Simulation summary

When a neutral Rh vacancy defect (VRh) in tetragonal Fe2Ir9Rh (P4/mmm) (48-atom cell) is calculated with r2SCAN+rVV10, the N(E) within ~0.4 eV of EF is 0.943 states/eV per atom, the spin polarization near EF is 13.13 % and the max. atomic spin moment ms is 3.225 Bohr magnetons. When monoclinic Zr2Ni2Si3 (P2_1/m) is calculated with r2SCAN+SOC, the N(E) within ~0.4 eV of EF is 0.432 states/eV per atom. When rhombohedral bismuth (R-3m) is calculated with DFT-LDA (remark: doubtful), the N(E) within ~0.4 eV of EF is 0.272 states/eV per atom. We ran r2SCAN+SOC on a neutral Ta vacancy in Ti2WTa2C5 (R-3m) (40-atom cell) and found that its N(E) within ~0.4 eV of EF is 0.247 states/eV per atom. When Cd at the Zn position (CdZn) (6-fold site) in hexagonal YNiZn4 (P-6m2) (1 in 24) is calculated with HSE06 hybrid DFT, the N(E) within ~0.4 eV of EF is 0.421 states/eV per atom. When In substituting for Ge in Ti4GeN2 (Cmcm) (1 in 6) is calculated with r2SCAN+D3(BJ), the N(E) within ~0.4 eV of EF is 0.469 states/eV per atom. When a neutral Al vacancy defect (VAl) (site 2 of 4) in monoclinic ordered Sr0.75Ca0.25Al2 (Cm) (36-atom cell) is calculated with rev-vdW-DF2, the N(E) within ~0.4 eV of EF is 0.501 states/eV per atom. We ran r2SCAN meta-GGA on a neutral Hf vacancy defect (VHf) (next to 8 Cu, 4 Ga and 2 Hf) in orthorhombic Hf2Cu3Ga (Fmmm) (36-atom cell) and found that its N(E) within ~0.4 eV of EF is 0.622 states/eV per atom. We ran DFT (PBEsol) on Ba at the La position (BaLa) (next to 2 Si and 4 Te) in tetragonal La5SiTe4 (I4/m) (1 in 20) and found that its N(E) within ~0.4 eV of EF is 0.540 states/eV per atom. We ran HSE06 hybrid DFT on a neutral Au vacancy in AuGeAs2 (I-42d) (32-atom cell) and found that its N(E) within ~0.4 eV of EF is 0.389 states/eV per atom. When rhombohedral Ta3Ti2C5 (R-3m) is calculated with r2SCAN+SOC, the N(E) within ~0.4 eV of EF is 0.280 states/eV per atom. When Cu substituting for Pt (next to 4 Mg and 8 Pt) in MgPt6Ga (P4/mmm) (1 in 24) is calculated with DFT (PBEsol), the N(E) within ~0.4 eV of EF is 0.648 states/eV per atom. We ran rev-vdW-DF2 on Se at the S position (SeS) (site 2 of 8) in trigonal ordered Hf0.8Zr0.2S1.6Te0.4 (P3m1) (1 in 24) and found that its N(E) within ~0.4 eV of EF is 0.230 states/eV per atom. We ran vdW-DF3-opt1 on SrPtCuGa2 (P4/nmm) and found that its N(E) within ~0.4 eV of EF is 0.461 states/eV per atom. When Nb at the Ta position (NbTa) in hexagonal TaNi3 (P6_3/mmc) (1 in 6) is calculated with HSE06 hybrid DFT, the N(E) within ~0.4 eV of EF is 0.316 states/eV per atom. We ran DFT (PBEsol) on Cd at the Ge position (CdGe) in L12 Ni3Ge (1 in 8) and found that its N(E) within ~0.4 eV of EF is 0.870 states/eV per atom. When Ge at the As position (GeAs) (3-fold site) in hexagonal MoNiAs (P-62m) (1 in 9) is calculated with SG4, the N(E) within ~0.4 eV of EF is 0.713 states/eV per atom. We ran optB88-vdW on orthorhombic Ta4NbAu (Amm2) and found that its N(E) within ~0.4 eV of EF is 0.889 states/eV per atom. We ran DFT (PBEsol) on trigonal Co7PdNi2 (P3m1) and found that its N(E) within ~0.4 eV of EF is 0.975 states/eV per atom, its spin polarization near EF is -59.90 % and its max. atomic spin moment ms is 1.754 Bohr magnetons. We ran BEEF-vdW on CoRh2Se2S2 (Imma) and found that its N(E) within ~0.4 eV of EF is 0.651 states/eV per atom. When Zn at the Al position (ZnAl) in cubic Y3Ni6Al2 (Im-3m) (1 in 8) is calculated with GAM, the N(E) within ~0.4 eV of EF is 0.668 states/eV per atom. When triclinic Y6As2SbBi3 (P-1) is calculated with HISS, the N(E) within ~0.4 eV of EF is 0.087 states/eV per atom. We ran r2SCAN meta-GGA on cubic FeZn6 (Fm-3m) and found that its N(E) within ~0.4 eV of EF is 0.300 states/eV per atom, its spin polarization near EF is -1.49 % and its max. atomic spin moment ms is 2.052 Bohr magnetons. We ran DFT (PBEsol) on Zr at the Ta position (ZrTa) in cubic Ta3Al (Pm-3n) (1 in 24) and found that its N(E) within ~0.4 eV of EF is 1.176 states/eV per atom.